First-principles data

Within PBEsol+U, Mg3Zn2CdS3Se3 (P31m) (-1.2% [0001] uniaxial strain) is found to have a theoretical minimum direct band gap of 1.967 eV. Within PBE0, Hg4SSe2Te (P3m1) (lattice parameters set to Cd4SSe2Te values) is found to have a theoretical band gap Eg of 0.72 eV. Pd5In3 (Pbam) (+1% equibiaxial strain in (010)) was studied in DFT (PBE), where its DOS within ~0.4 eV of EF equals 0.353 states/eV per atom, its E_strain equals 2.082 meV per atom and its average in-plane stress (σxx + σyy)/2 (tensile > 0) equals 1.760 GPa. Within HSE06@PBE, CdPtF6 (R-3) is found to have a theoretical minimum direct band gap of 4.357 eV. InGa3AlSb5 (R3m) (-2% equibiaxial strain in (0001)) was studied in PET-OMAD-S+D3(BJ) (machine-learned potential), where its mean atomic volume equals 28.0 Å3/atom. Within PET-OMat-S (machine-learned potential), RuCoNi3Al5 (Amm2) (+3% [010] uniaxial strain) is found to have an E_strain of 6.873 meV per atom and a uniaxial stress σ (positive in tension) of 5.955 GPa. Ru3HgC (Pm-3m) was studied in PET-OMat-S (machine-learned potential), where its mean atomic volume equals 13.8 Å3/atom. Within DFT-LDA, CoSi2 (cobalt disilicide) (P6/mmm) is found to have a total magnetic moment per atom of 0.00 μB per atom. In3Ga4AlSe8 (P3m1) (-1% [1-100] uniaxial strain) was studied in PBE+D3(BJ), where its directional harmonic mean hole mass ⟨1/mh*⟩⁻¹ equals 0.217 m0, its E_strain equals 0.632 meV per atom and its uniaxial stress σ (positive in tension) equals -0.725 GPa. Within DFT (PBE), ZrW5N6 (C2/m) is found to have a formation enthalpy of -0.20 eV atom⁻¹. Ga3V3P8 (P-6) was studied in RPBE, where its DOS within ~0.4 eV of EF equals 0.426 states/eV per atom. Co2Pd3Zn8 (I-43m) was studied in DFT (PBE), where its a equals 9.002 Å. Within r2SCAN meta-GGA, In4P2AsSb (Amm2) is found to have an elastic-constant Debye temperature TD of 253.2 K. Within DFT (PBEsol), GeSiCSn (P3m1) is found to have a DOS within ~0.2 eV of EF of 0.071 states/eV per atom. beta-cristobalite silicon dioxide (Fd-3m) (under uniaxial strain of +3.6% in the [001] direction, other dimensions fixed) was studied in PET-OMat-S (machine-learned potential), where its E_strain equals 12.72 meV per atom and its uniaxial stress σ (positive in tension) equals 6.473 GPa. Within DFT (PBE), NaLaVO4 (I4mm) is found to have a DOS within ~0.2 eV of EF of 0.508 states/eV per atom, a near-EF spin polarization of 87.45 % and a maximum local spin moment of 0.746 μ_B. K4ZnAsP (R3m) (-1.5% [11-20] uniaxial strain) was studied in DFT (PBEsol), where its E_strain equals 0.716 meV per atom and its uniaxial stress σ (positive in tension) equals -0.414 GPa. Within DFT (PBEsol), WVO4 (Cmmm) is found to have a DOS within ~0.2 eV of EF of 0.498 states/eV per atom, a near-EF spin polarization of 46.87 % and a maximum local spin moment of 1.452 μ_B. Ga7AlN8 (P3m1) (+2% equibiaxial strain in (0001)) was studied in DFT (PBEsol), where its E_strain equals 11.46 meV per atom and its average in-plane stress (σxx + σyy)/2 (tensile > 0) equals 8.031 GPa. A 2D sheet of WMoSe2Te2 was studied in PET-OMat-S (machine-learned potential), where its formation enthalpy equals -0.39 eV atom⁻¹. Within DFT (PBEsol), BeVMn (Ama2) (+0.5% equibiaxial strain in (001)) is found to have an a of 7.311 Å, a lattice constant b of 7.720 Å, a lattice constant c of 4.456 Å, a volumetric mass density of 6.068 g/cc, a mean NN distance of 2.316 Å and a minimum distance from Mn to its nearest neighbors of 2.204 Å. Ge2V2Te5 (P-3m1) (P-3m1 configuration, 43% heteroatomic pairs) was studied in HSEsol, where its theoretical band gap Eg equals 0.00 eV. Within DFT (PBE), La3Ni3P7 (Amm2) is found to have a maximum local spin moment of 0.000 μ_B. A sheet of NbWS4 was studied in DFT (PBE), where its E_vac − EF equals 5.97 eV.